Calculated properties

W4SiSe7 (Cm), far pair
functional: DFT-LDA
remark: doubtful: it includes the strain energy of another functional's geometry
binding energy E_b of the defect pair (negative for attraction): -0.245 eV